Simulation summary

Q: What does HISS give for N on O's site with added H near the interface of amorphous HfO2 on amorphous In3GaZn2O8 (6.4 Å into the amorphous In3GaZn2O8 from interface 1) (remark: one site in one model; shallow levels aren't counted; the passivant doesn't stay bonded at the defect; includes a wider rearrangement of the stack)?
A: The stable charge with the Fermi level at the VBM of amorphous In3GaZn2O8 is 4 e and the stable charge with the Fermi level at the CBM of amorphous In3GaZn2O8 is 0.00 e.

Q: What does TASK give for near-interface oxygen vacancy in a-Al<sub>2</sub>O<sub>3</sub>/a-In<sub>3</sub>GaZn<sub>2</sub>O<sub>8</sub> (5.2 Å from interface 2 in a-In<sub>3</sub>GaZn<sub>2</sub>O<sub>8</sub>, coordinated by 2 In and 2 Zn) (remark: one site in one model; shallow levels aren't counted; a lower structure may be missing)?
A: The stable charge with the Fermi level at the VBM of amorphous In3GaZn2O8 is 2 e and the stable charge with the Fermi level at the CBM of amorphous In3GaZn2O8 is 0.00 e.